| Formula | Space group | System | Theory | Density of states N(E) averaged over approximately EF ± 0.2 eV [states/eV per atom] | Energy relative to the unstrained structure [meV atom⁻¹] | Average in-plane stress (tensile positive) [GPa] |
|---|---|---|---|---|---|---|
| GaNi5Se2 | I4/mmm | under biaxial strain of -1% in the (001) plane | r2SCAN+rVV10 | 0.481 | 1.733 | -2.065 |